First-principles data

Crystal & Symmetry & System & Functional & Result \\
\hline
Hf2Rh2Zn & Immm & - & SOGGA & density of states within about 0.2 eV of the Fermi energy 0.707 states/eV per atom \\
TiNbSn2As2 & P4mm & +4.5% (001) biaxial strain & DFT-LDA & density of states within about 0.2 eV of the Fermi energy 0.491 states/eV per atom; E_strained − E_unstrained 56.89 meV atom⁻¹; mean in-plane stress (negative in compression) 9.454 GPa \\
TiCo & Pm-3m & -3.6% uniaxial strain along [111] & vdW-DF & density of states within about 0.2 eV of the Fermi energy 1.161 states/eV per atom; average band velocity magnitude at EF 3.014 10⁵ m/s; spin polarization P close to the Fermi level 16.52 %; E_strained − E_unstrained 10.35 meV atom⁻¹; tension-positive uniaxial stress -6.729 GPa \\
ZrNb2CrC4 & R3m & - & GGA-PBEsol & density of states within about 0.2 eV of the Fermi energy 0.461 states/eV per atom; spin polarization P close to the Fermi level 24.85 %; max. atomic spin moment ms 1.608 Bohr magnetons \\
Y2RuZnC & P4/mmm & - & GGA-PBEsol & density of states within about 0.2 eV of the Fermi energy 0.316 states/eV per atom; polycrystalline shear modulus in the Voigt-Reuss-Hill approximation 66.01 GPa; Young's modulus (Voigt–Reuss–Hill average) 167.2 GPa; C11 231.3 GPa; C12 26.23 GPa; C13 48.80 GPa \\
Ta5W2 & C2/m & - & r²SCAN & density of states within about 0.2 eV of the Fermi energy 0.877 states/eV per atom; polycrystalline shear modulus in the Voigt-Reuss-Hill approximation 82.19 GPa; Young's modulus (Voigt–Reuss–Hill average) 220.2 GPa; Poisson's ratio (Hill) 0.340; speed of sound (longitudinal, polycrystalline) 4.410 km s⁻¹; polycrystalline shear wave velocity 2.174 km s⁻¹ \\
Co6PtPd & P4/mmm & - & r2SCAN-L & density of states within about 0.2 eV of the Fermi energy 1.000 states/eV per atom; spin polarization P close to the Fermi level -72.01 %; max. atomic spin moment ms 1.842 Bohr magnetons \\
La3Cd2Sn4 & C2/m & - & r²SCAN & density of states within about 0.2 eV of the Fermi energy 0.448 states/eV per atom \\
TaW4Cr4 & I4/mmm & at 6 GPa & r2SCAN+rVV10 & density of states within about 0.2 eV of the Fermi energy 0.491 states/eV per atom \\
RhPdNi2Ge2 & P4mm & +1.5% [100] uniaxial strain, lateral dimensions fixed & DFT-LDA & density of states within about 0.2 eV of the Fermi energy 0.412 states/eV per atom \\
cubic Laves phase LaAl2 & Fd-3m & - & r2SCAN+rVV10 & density of states within about 0.2 eV of the Fermi energy 0.579 states/eV per atom \\
Y2Pd3ZnSi4 & P-4m2 & +1% (001) biaxial strain & OFR2 & density of states within about 0.2 eV of the Fermi energy 0.293 states/eV per atom; E_strained − E_unstrained 0.892 meV atom⁻¹; mean in-plane stress (negative in compression) 0.956 GPa \\